Simulation summary

We ran r²SCAN on the recoil ejection of GeCl from the surface of Cl-terminated Si0.5Ge0.5(100)-(2×1) (one Cl per dimer atom) (center-of-mass impulse on GeCl along the outward normal, with its Ge atom 2.09 Å below the highest atom and 3 Ge-Si bonds to the substrate, cell area 1.22 nm², T = 0 K) (remark: Bader's method divides the host's own bonds unreliably) and found that its Bader charge on the kicked Ge atom before the kick is 0.22 e and its average Bader charge on the bonded Si neighbours prior to recoil is 0.48 e.